With PBEsol, we obtain for Sn$_2$Zr (I4$_1$/amd, #141) a formation energy per atom of -0.4 eV atom⁻¹.
With SevenNet-0 (machine-learned potential), we obtain for GaNi$_6$Mn (P4/mmm, #123) a formation energy per atom of -0.2 eV atom⁻¹.
Calculations on Sr2Pd2SiGe5 (Amm2) with r2SCAN yield a formation energy per atom of -0.6 eV atom⁻¹.
Calculations on CrSb$_2$Se$_6$ (R3, #146) with r2SCAN (remark: doubtful: it includes the strain energy of another functional's geometry) yield a formation energy per atom of -0.3 eV atom⁻¹.
With r2SCAN, we obtain for Ag$_5$ScMg$_4$ (P4/mmm, #123) a formation energy per atom of -0.2 eV atom⁻¹.
With BEEF-vdW, we obtain for Hf2VGe2 (P4/mbm) a formation energy per atom of -0.5 eV atom⁻¹.
With HSE06, we obtain for ScTaNb (P3m1) (remark: doubtful: it includes the strain energy of another functional's geometry) a formation energy per atom of 0.2 eV atom⁻¹.
Calculations on SnC$_2$Si$_{13}$ (P$\bar{4}$2m, #111) with PBEsol yield a formation energy per atom of 0.2 eV atom⁻¹.
Calculations on PdK$_2$S$_2$ (Cmc2$_1$, #36) with TPSS (remark: doubtful: it includes the strain energy of another functional's geometry) yield a formation energy per atom of -0.9 eV atom⁻¹.
With SOGGA, we obtain for Zr2Ti2Au (Cmmm) a formation energy per atom of -0.2 eV atom⁻¹.
Calculations on Ga2BiSbO8 (Immm) with MS1 yield a formation energy per atom of -1.5 eV atom⁻¹.
With SevenNet-0 (machine-learned potential), we obtain for Ca$_8$Te$_3$SeH$_8$ (C2/m, #12) a formation energy per atom of -1.1 eV atom⁻¹.
Calculations on Nb$_6$PbSe$_{16}$ (Amm2, #38) with SevenNet-l3i5 (machine-learned potential) yield a formation energy per atom of -0.5 eV atom⁻¹.
With r2SCAN, we obtain for InNiCo$_2$ (P4/mmm, #123) a formation energy per atom of 0.1 eV atom⁻¹.
With SevenNet-l3i5 (machine-learned potential), we obtain for OsRbCsO$_4$ (C2, #5) a formation energy per atom of -1.3 eV atom⁻¹.
Calculations on CdPb$_3$Se$_4$ (I4/mmm, #139) with LDA yield a formation energy per atom of -0.5 eV atom⁻¹.
With LAK, we obtain for SnSr$_6$SiO$_2$ (P4/mmm, #123) (remark: doubtful: it includes the strain energy of another functional's geometry) a formation energy per atom of -1.5 eV atom⁻¹.
Calculations on InGaBi2 (P3m1) with optB88-vdW yield a formation energy per atom of 0.0 eV atom⁻¹.
Calculations on Ni$_4$VTa (Pmmn, #59) with PET-OMat-S (machine-learned potential) yield a formation energy per atom of -0.3 eV atom⁻¹.
Calculations on Pb4S3Te (C2/m) with PBEsol yield a formation energy per atom of -0.5 eV atom⁻¹.
With PET-OMAD-S (machine-learned potential), we obtain for Hg$_8$Pt (I4/mmm, #139) a formation energy per atom of 0.1 eV atom⁻¹.
With HSE06, we obtain for LaCu (P63/mmc) a formation energy per atom of -0.1 eV atom⁻¹.
With r2SCAN, we obtain for Rh$_{12}$ZrHfY$_2$ (I4/mmm, #139) a formation energy per atom of -0.7 eV atom⁻¹.
Calculations on C$_8$H$_9$FN$_2$O$_3$ (P$\bar{1}$, #2) with r2SCAN+D4 yield a formation energy per atom of -0.5 eV atom⁻¹.
With mBEEF, we obtain for Ga$_2$InZn$_3$Co$_8$Ti$_2$ (I4/mmm, #139) (remark: doubtful: it includes the strain energy of another functional's geometry) a formation energy per atom of -0.2 eV atom⁻¹.
With MS0, we obtain for CuRh$_2$Zr (I4/mmm, #139) a formation energy per atom of -0.6 eV atom⁻¹.
With MS2, we obtain for Sn$_2$IrLiO$_6$ (R3, #146) (remark: doubtful: it includes the strain energy of another functional's geometry) a formation energy per atom of -1.6 eV atom⁻¹.
Calculations on Ge3Si6C5 (R3m) with rev-vdW-DF2 yield a formation energy per atom of 0.6 eV atom⁻¹.
Calculations on Nb3Ag (Pm-3n) with HSE06 yield a formation energy per atom of 0.2 eV atom⁻¹.
With r2SCAN, we obtain for TaNbCo4 (P-3m1) a formation energy per atom of -0.1 eV atom⁻¹.
With r2SCAN, we obtain for AgAuLa$_2$Si$_2$ (P$\bar{6}$m2, #187) a formation energy per atom of -0.8 eV atom⁻¹.
With HSE06, we obtain for IrCoNb$_2$Si$_2$ (P$\bar{4}$m2, #115) a formation energy per atom of -0.7 eV atom⁻¹.